DFT results

compound; space group; system; method; remark; result
tetragonal ordered Hf2.5Zr0.5As4; I-4, #82; -; PET-OMAD-S (machine-learned potential); -; "shear modulus (Hill average) 64.57 GPa; Young's modulus (Hill average) 164.5 GPa; highest zone-centre vibration of the computed cell 211.4 cm⁻¹; energy of mixing from Hf3As4 and Zr3As4 in the I-43d structure 0.246 meV/atom; Poisson's ratio (Hill average) 0.274; longitudinal speed of sound in a polycrystal 4.541 km/s"
orthorhombic CdPbSe2; Pmc21, #26; -; PBEsol; -; mean electron mass 0.45 electron masses
ZrTaC2; P-3m1; -; PBEsol; -; "resistivity from phonons at 300 K (in the basal plane) 29.86 μΩ cm; resistivity from phonons at 300 K (along c) 29.68 μΩ cm; electron-phonon coupling constant λ 0.616; electrons' mean free path at 300 K 6.240 nm"
ScZrAuZn; P4mm; -; PBEsol+SOC; -; density of states within about 0.2 eV of the Fermi level 0.976 states/eV per atom
orthorhombic V3WSi2; Fmm2, #42; -; r²SCAN; -; "density of states within about 0.2 eV of the Fermi level 0.944 states/eV per atom; Drude plasma energy (mean over directions) 3.524 eV; resistivity times mean free path, ρλ (mean over directions) 10.84 10⁻¹⁶ Ω m²"
monoclinic NaLiAu2F8; C2/m, #12; ε_biax = +2.4% in the (001) plane; r²SCAN; -; volume 14.5 Å³ per atom
PdFe8; I4/mmm; -; HSE06; -; "density of states within about 0.2 eV of the Fermi level 0.444 states/eV per atom; spin polarisation near the Fermi level -41.98 %; largest spin moment on one atom 3.180 μB"
VRh3; Pm-3m; +2.4% uniaxial strain along [001], other dimensions held; HSE06; -; lowest optical phonon at the zone centre (negative if imaginary) 81.37 cm⁻¹
orthorhombic BaBiO2I; Cmcm, #63; -; PBEsol; -; calculated band gap 2.89 eV
orthorhombic Ti2Mo; Cmcm, #63; -; EAM (force field); doubtful: it relaxed to a cell whose proportions differ from the given one's by over 8%; volume 16.9 Å³ per atom
monoclinic Ba2CN2BrI; Cm, #8; 6 GPa; LDA; -; "mean electronic relative permittivity 4.019; long-wavelength refractive index (mean over directions) 2.005"
monoclinic AgCd2GaSeS3; Cm, #8; -; r²SCAN; -; energy of formation -0.71 eV per atom